Calculated properties

PBEsol+SOC run on tetragonal Al4IrGe (I41/amd) finished: highest phonon energy = 49 meV
r2SCAN meta-GGA run on BaMg5As4 (P-3m1) finished: mean phonon frequency (Ba) = 88 cm-1, mean phonon frequency (Mg) = 217 cm-1, mean phonon frequency (As) = 143 cm-1
r2SCAN meta-GGA run on L12 Pt3Sc (Pm-3m) finished: phonon-limited resistivity at 300 K = 16.0 μΩ cm
r2SCAN+rVV10 and r2SCAN run on tetragonal InMg2AgTe4 (I-42m) (remark: signs depend on the cell's orientation) finished: piezoelectric stress coefficient (e14) = 0.11 C/m², piezoelectric stress coefficient (e36) = 0.12 C/m²
HSE06+SOC run on orthorhombic Cs2Te5 (Cmcm), CB electrons finished: Seebeck coefficient at 900 K (doping 1e+18 per cm³) = -500 μV/K, Seebeck coefficient at 900 K (doping 1e+19 per cm³) = -428 μV/K, Seebeck coefficient at 900 K (doping 1e+20 per cm³) = -242 μV/K, Seebeck coefficient at 900 K (doping 1e+21 per cm³) = -85 μV/K
r2SCAN and r2SCAN+rVV10 run on triclinic AlPSe3S (P1) (remark: signs depend on the cell's orientation) finished: electrons' part of the Pockels coefficient (r52) = -3.39 pm/V, electrons' part of the Pockels coefficient (r41) = -3.41 pm/V, electrons' part of the Pockels coefficient (r63) = -3.51 pm/V, electrons' part of the Pockels coefficient (r51) = 1.09 pm/V, electrons' part of the Pockels coefficient (r11) = 0.87 pm/V, electrons' part of the Pockels coefficient (r22) = 1.27 pm/V
r2SCAN meta-GGA run on monoclinic In2S3 (Cm) finished: powder d = 12.9 pm/V, largest d with pump and harmonic polarised alike = 23.5 pm/V, Miller ratio = 0.064 pm/V
r2SCAN+rVV10 run on MgHgSe2 (P-4m2), at 300 K finished: lattice thermal conductivity = 1.2 W/(m K), isotopically pure lattice thermal conductivity = 1.3 W/(m K), lattice thermal conductivity in 100 nm grains = 1.0 W/(m K), lattice thermal diffusivity = 0.87 mm²/s, isochoric heat capacity = 1.43 MJ/(m³ K), heat capacity weighted anharmonic linewidth percent of frequency = 6.6